A Zn atom (bonded to 4 O; 3.37 Å from the defect) at interstitial H (charge -1; as H on metal; nearest metals Zn at 1.7 Å, Zn at 1.7 Å, In at 2.8 Å, Ga at 3.0 Å and Zn at 3.4 Å) in amorphous 1:1:4 indium-gallium-zinc oxide was studied in r2SCAN (remark: not checked against measurements; a learned potential made the glass; usually not the lowest form at this charge; without the cell's charged background, about 0.2 eV higher per unit of positive charge; with the core hole its sign may differ), where its initial-state Zn 1s binding-energy shift (relative to its element's mean in the defect-free film) equals -0.19 eV and its initial-state Zn 1s binding-energy shift (relative to the same atom without the defect) equals 0.00 eV.

A Zn atom (neighbours O at 1.86, 1.92 and 2.01 Å; nearest metal Zn at 2.91 Å; 2.82 Å from the defect) at interstitial H (charge +1; as a hydroxyl; nearest metals Zn at 2.3 Å, In at 2.7 Å, Zn at 2.7 Å, Zn at 2.8 Å and In at 2.8 Å) in a-InZnO (In:Zn = 1:3) was studied in r2SCAN (remark: not checked against measurements; a learned potential made the glass; without the cell's charged background, about 0.2 eV higher per unit of positive charge; with the core hole its sign may differ), where its initial-state Zn 1s binding-energy shift (relative to its element's mean in the defect-free film) equals 0.13 eV and its initial-state Zn 1s binding-energy shift (relative to the same atom without the defect) equals 0.48 eV.

A Zn atom (bonded to 4 O; to 5 O without the defect; 2.48 Å from the defect) at an O vacancy (charge 0; the missing O was bonded to 3 In and 1 Zn; nearest metals In at 1.5 Å, In at 2.0 Å, In at 2.4 Å, Zn at 2.5 Å and Zn at 3.1 Å) in a-InGaZnO₄ was studied in r2SCAN (remark: not checked against measurements; a learned potential made the glass; with the core hole its sign may differ), where its initial-state Zn 1s binding-energy shift (relative to its element's mean in the defect-free film) equals 0.44 eV and its initial-state Zn 1s binding-energy shift (relative to the same atom without the defect) equals 0.42 eV.

A Zn atom (bonded to 4 O; 3.55 Å from the defect) at an O vacancy holding one H (charge +1; as H on metal; the missing O was bonded to 4 In and 1 Zn; nearest metals Zn at 1.9 Å, In at 2.4 Å, In at 2.6 Å, In at 2.8 Å and In at 2.8 Å) in a-InZnO (In:Zn = 5:1) was studied in r2SCAN (remark: not checked against measurements; a learned potential made the glass; without the cell's charged background, about 0.2 eV higher per unit of positive charge; with the core hole its sign may differ), where its initial-state Zn 1s binding-energy shift (relative to its element's mean in the defect-free film) equals 0.07 eV and its initial-state Zn 1s binding-energy shift (relative to the same atom without the defect) equals 0.23 eV.